| Compound | Symmetry | System | Theory | Remark | Result |
|---|---|---|---|---|---|
| orthorhombic TiS₅ | Cmcm | - | HSE06+D3(BJ) | - | volume per atom 19.0 Å³/atom |
| Cs2Sr2AsSb | P4mm | neutral Cs-on-Sr antisite, 24-atom cell | LDA | - | theoretical largest gap near EF 0.699 eV; theoretical gap between the highest occupied and lowest unoccupied levels 0.000 eV |
| monoclinic Sc₂GeO₅ | C2/c | - | MACE-MPA-0 (machine-learned potential) | - | ΔEf -3.04 eV atom⁻¹ |
| monoclinic YSc₄AlN₆ | C2/m | Hf atom occupying a Sc lattice site (site 1 of 2), 1 in 16 | HSE06 | - | theoretical largest gap near EF 1.131 eV; theoretical gap between the highest occupied and lowest unoccupied levels 0.000 eV |
| orthorhombic NbPt₃ | Pmmn | - | r²SCAN | - | average DOS within approximately ±0.2 eV of the Fermi level 0.555 states/eV per atom |
| orthorhombic NiPd₃Cu₈Si₄ | Immm | - | r²SCAN | - | mean bond length at the Pd site for 12-fold coordination 2.613 angstrom |
| tetragonal TaPd₉Zn₂ | P4/mmm | neutral vacant Pd site (site 1 of 4), 48-atom cell, from the pure elements | HSE06 | doubtful: it includes the strain energy of another functional's geometry | defect formation enthalpy ΔHf 1.91 eV |
| TaW3S7Te | P3m1 | neutral S interstitial, 36-atom cell | HSE12 | doubtful: the cells may differ in a second way, such as a distortion that only some of them made, so their differences needn't come from the stated change | average DOS within approximately ±0.4 eV of the Fermi level 0.163 states/eV per atom |
| Ta8Ag | C2/m | - | HSE06 | - | average DOS within approximately ±0.4 eV of the Fermi level 0.690 states/eV per atom |
| orthorhombic Mg₂Pt₅Au | Pbam | neutral vacant Au site, 32-atom cell | HSE06 | - | average DOS within approximately ±0.4 eV of the Fermi level 0.563 states/eV per atom |
| tetragonal cadmium oxide (CdO) | I4/mcm | (100) surface plane, 7.6 Å film | N12-SX | - | CBM depth below vacuum 4.08 eV |
| monoclinic Ti₆RhNi₅(100) slab | C2/m | 6.4 Å film | BEEF-vdW | doubtful: it includes the strain energy of another functional's geometry | specific surface energy 1.90 J m-2 |